Calculated properties

crystal & space group & case & theory & average nearest-neighbor distance [Å] & ⟨d$_{NN}$⟩ (Ti site, 6-fold coordination) [Å] \\
\hline
Ti4S7Te & R3m & on the lattice of Sn4S7Te & DFT (PBEsol) & 2.408 & 2.533 \\